First-principles data

Task: estimate the r²SCAN with HSE06 band edges result for substitutional Al on the Mg site in ordered MgSn0.5Si0.5P2 (I-4) (site 2a at 0 0 0, in the growth that favours it most) (remark: further charges may be stable).
Answer: defect formation energy at the valence band maximum (q = +1) -0.96 eV

Task: estimate the HSE06 result for a (010)-oriented ScNbCo2Bi2 surface (Pmn21) (terminated by ScBi over Co, from the bulk band edges).
Answer: ionization potential 4.0 eV

Q: What does r²SCAN+rVV10 give for a random alloy of AlSb0.364As0.636 (F-43m)?
A: The mean separation between nearest-neighbor aluminum and antimony atoms is 2.63 Å and the mean separation between nearest-neighbor aluminum and arsenic atoms is 2.48 Å.

Q: What does r²SCAN+rVV10 give for Cu3(SeO3)2Cl2 (C2/m)?
A: The E_exfol is 18.1 meV/Å², the exfoliation energy per atom is 38 meV atom⁻¹, the monolayer ionization potential is 6.76 eV and the monolayer electron affinity χ is 5.68 eV.

Q: What does HSE06 give for the (101) surface of KNaPrNbO5 (P4/nmm) (ending in Na over 2 O, from the bulk band edges) (remark: 4f levels left out)?
A: The EA is 0.4 eV.

Q: What does r²SCAN give for a (10-11)-oriented Sc2Co3Ir surface (R-3m) (terminated by Sc over Co2Ir)?
A: The work function is 2.6 eV.

Task: estimate the r²SCAN result for a (100)-oriented Ca8Ga2Al surface (C2/m) (terminated by Ca over Al).
Answer: work function 2.8 eV

Task: estimate the r²SCAN with HSE06 band edges result for substitutional N on the O site in Ba2LaNbO6 (C2/m) (site 8j at 0.04 0.27 0.32) (remark: further charges may be stable).
Answer: no. of unpaired electrons for defect charge +3 0.00, no. of unpaired electrons for defect charge +2 1, no. of unpaired electrons for defect charge +1 0.00 and no. of unpaired electrons for defect charge -1 0.00

Q: What does r²SCAN give for a (101)-oriented Co4Ga surface (I4/m) (terminated by Co over Co and, on the other side, terminated by Co over Ga)?
A: The γ_avg is 2.30 J m⁻² and the tensile surface stress averaged over both faces and all in-plane directions is 1.7 N/m.

Q: What does r²SCAN with HSE06 band edges give for substitutional O on the As site in chalcopyrite Ga0.5Al0.5As (in the growth that favours it most)?
A: The defect formation energy with EF halfway between the VBM and CBM is 2.93 eV.

Task: estimate the r²SCAN with HSE06 band edges result for a H interstitial in Lu6Ge4O17 (P2/c) (in the growth that favours it most).
Answer: defect formation energy with EF halfway between the VBM and CBM 0.70 eV

Q: What does r²SCAN give for a (001)-oriented orthorhombic Ruddlesden–Popper La4310 surface (Cmce) (terminated by a half layer of O over O)?
A: The m_loc of the uppermost Ni sites is 1.13 μB.

Task: estimate the r²SCAN result for the (001) surface of SrNi2P4 (Fddd) (ending in half a plane of Sr over 2 P).
Answer: vertical relaxation of surface strontium (negative towards the centre of the slab) -0.57 Å

Task: estimate the r²SCAN result for a (111)-oriented half-Heusler ScRhTe surface (terminated by Sc over Rh, from the bulk band edges).
Answer: ionization potential 3.3 eV

Task: estimate the r²SCAN+rVV10 result for indium(III) sulfide (C2/m).
Answer: calculated min. direct gap 1.14 eV
Measurements on In2S3 (β, I41/amd) find a smallest direct gap of 2.03 eV (300 K, optical).

Task: estimate the r²SCAN result for a (121)-oriented Cu4Ge surface (I4/m) (terminated by Cu4Ge over Cu4Ge).
Answer: isotropic surface stress f (tensile positive) 3.1 N/m

Task: estimate the r²SCAN with HSE06 band edges result for a Bi vacancy in half-Heusler HoPdBi (in the growth that favours it most).
Answer: defect formation energy with EF halfway between the VBM and CBM 3.14 eV

Q: What does r²SCAN give for a (10-1)-oriented 2-manganese tetraphosphide surface (terminated by P over P and Mn, from the bulk band edges)?
A: The ionization potential is 5.3 eV.

Task: estimate the HSE06 result for Co diffusing interstitially in tetragonal STO (doubly positive, unpaired electrons: 1) (remark: The search reached its limit of time before it had tried every likely hop, so a lower path is likelier than usual; If the spin changes on the way, to 3 unpaired electrons, the barrier in r2SCAN could be as low as 1.56 eV; If the spin changes on the way, to 3 unpaired electrons, the barrier in HSE06 could be as low as 1.48 eV; this method missed its lab check).
Answer: 3D migration barrier 1.92 eV

Q: What does r²SCAN+U give for the (01-1) surface of W2O2(PO4)(P2O7) (P-1) (ending in O over O (out of 3 O), WOP, O, 2 O (out of 3 O) and O)?
A: The E − E_VBM of occupied surface states is 0.53 eV and the isotropic surface stress f (tensile positive) is 0.2 N/m.

Q: What does HSE06 give for substitutional O on the As site in MgSiAsP (I212121)?
A: The ε(+1/0) − Ev is 1.03 eV, the donor ionization energy (+1/0) is 0.87 eV, the acceptor ionization energy (0/-1) is 1.26 eV and the Ec − ε(0/-1) is 0.63 eV.

Task: estimate the HSE06 result for a (110)-oriented ordered CuGaSe1.5S0.5 surface (C2) (terminated by S over Ga, from the bulk band edges).
Answer: ionization potential 5.8 eV

Q: What does r²SCAN with HSE06 band edges give for a F vacancy in ZnPtF6 (R-3) (in the growth that favours it most)?
A: The defect formation energy at the valence band maximum (q = +1) is 0.34 eV, the defect formation energy at the valence band maximum (q = 0) is 1.53 eV and the defect formation energy at the valence band maximum (q = -1) is 4.84 eV.

Q: What does HSE06 give for a (101)-oriented Ta2Co2AlSb surface (I-42d) (terminated by a half layer of Co over TaSb, Co and TaAl, from the bulk band edges)?
A: The ionization potential is 4.8 eV.

Task: estimate the r²SCAN result for PrIrP (I41md).
Answer: nearest-neighbour Ir–P distance 2.37 Å and nearest-neighbour Pr–Ir distance 3.08 Å

Q: What does r²SCAN+rVV10 with HSE06 band edges give for substitutional vanadium on the Mg site in ordered Mg0.5Zn0.5Se (Cm) (site 2a at 0.25 0 0.74)?
A: The zero-phonon transition energy for hole capture by the q = 0 defect is 1.73 eV, the Franck–Condon shift for hole capture at charge 0 is 0.46 eV, the average phonon energy for hole capture in charge state 0 is 24 meV, the S (Huang–Rhys, lower bound) for h⁺ capture at q = 0 is 19.2, the ΔEb (classical, nonradiative hole capture, q = 0) is 0.87 eV and the PL band maximum ħω_max for radiative capture of a VBM hole in charge state 0 is 1.27 eV.

Q: What does r²SCAN+rVV10 give for TeSe2 (P-3m1)?
A: The calculated single-layer band gap is 0.67 eV, the calculated lowest single-layer direct bandgap is 1.22 eV and the calculated monolayer bandgap with SOC is 0.54 eV.

Q: What does r²SCAN with HSE06 band edges give for substitutional As on the Ga site in monoclinic gallium(III) oxide (site 4i at 0.34 0 0.19) (remark: further charges may be stable)?
A: The zero-phonon transition energy for hole capture by the q = 0 defect is 2.70 eV, the Franck–Condon shift for hole capture at charge 0 is 1.08 eV, the average phonon energy for hole capture in charge state 0 is 67 meV, the S (Huang–Rhys, lower bound) for h⁺ capture at q = 0 is 16.1, the ΔEb (classical, nonradiative hole capture, q = 0) is 0.61 eV and the PL band maximum ħω_max for radiative capture of a VBM hole in charge state 0 is 1.63 eV.

Q: What does r²SCAN give for a (001)-oriented ThNi2Si2 surface (I4/mmm) (terminated by a half layer of Th over Si)?
A: The vertical relaxation of surface thorium (negative towards the centre of the slab) is -0.35 Å.

Q: What does HSE06 give for a (01-1)-oriented potassium plumbite surface (P-1) (terminated by 2 K over K2PbO3, from the bulk band edges)?
A: The ionization potential is 3.9 eV.

Q: What does r²SCAN give for a (10-11)-oriented CaMg2Ni9 surface (R-3m) (terminated by a half layer of Ca over Ni)?
A: The vertical relaxation of surface calcium (negative towards the centre of the slab) is 0.04 Å.

Q: What does r²SCAN give for the (10-1) surface of Sr5CaO6 (C2/m) (ending in Sr5CaO6 over Sr5CaO6, from the bulk band edges)?
A: The ionization potential is 4.0 eV.